rhombohedral MnIn₂GeO₆ (R3, rhombohedral) by PBEsol+DMFT -> largest lasting moment of a d shell in the paramagnet 4.836 μB, largest instantaneous moment of a d shell 4.853 μB
tetragonal Mn₄CuAl₅ (P4/mmm, tetragonal) by DFT-PBEsol -> transverse speed of sound in a polycrystal 3.898 km/s, elastic Debye temperature 552.3 K
Mg9CdAu6 (P-6), close pair by DFT-HSE06 -> density of states within about 0.4 eV of the Fermi level 0.286 states/eV per atom
ZrS2, N substituting for S in a sheet, 1 in 24 by DFT-PBEsol (remark: doubtful) -> work function 6.71 eV
L21 TiCo₂Ge(110), d_slab = 4.1 Å by DFT-r2SCAN (remark: doubtful) -> density of states within about 0.2 eV of the Fermi level 0.707 states/eV per atom, spin polarisation near the Fermi level -11.41 %, largest spin moment on one atom 1.018 μB
SbInO3 (R3c) by DFT-PBEsol -> formation energy -1.47 eV/atom
tetragonal BaIr₂GaSn (P4/nmm, tetragonal) by DFT-PBEsol -> density of states within about 0.2 eV of the Fermi level 0.430 states/eV per atom, shear modulus (Hill average) 37.10 GPa, Young's modulus (Hill average) 100.3 GPa, elastic constant C11 165.1 GPa, elastic constant C12 74.24 GPa, elastic constant C13 96.06 GPa
orthorhombic Rh₈FeCo (Cmmm, orthorhombic) by DFT-r2SCAN (remark: doubtful: it includes the strain energy of another functional's geometry) -> formation energy -0.01 eV/atom
hexagonal Ni₃InBi (P6̄m2, hexagonal) by PET-OMat-S (machine-learned potential) (remark: without LO-TO splitting) -> highest zone-center phonon frequency 238 cm-1
tetragonal Rh₂NiAl (P4/mmm, tetragonal), Fe-for-Al substitution, 1 in every 8 substituted by DFT-PBEsol -> density of states within about 0.4 eV of the Fermi level 1.018 states/eV per atom, spin polarisation near the Fermi level -2.18 %, net spin moment of the cell 4.529 μB, largest spin moment on one atom 3.165 μB
orthorhombic LaY₃As₄ (Cmmm, orthorhombic), neutral native As interstitial, 48-atom supercell by DFT-r2SCAN -> density of states within about 0.4 eV of the Fermi level 0.119 states/eV per atom
tetragonal RbGaHf₂O₆ (P4/mmm, tetragonal) by HSEsol -> calculated widest gap near the Fermi level 3.217 eV, calculated gap between filled and empty levels 3.217 eV